r²SCAN gives the Co_Ru defect in ScHfRuNi in F-43m (1 in 8) a substitution energy of 1.1 eV. r²SCAN gives the In_Sn defect in Ga5AlSn in P4/mmm (1 in 4) a substitution energy of -0.2 eV.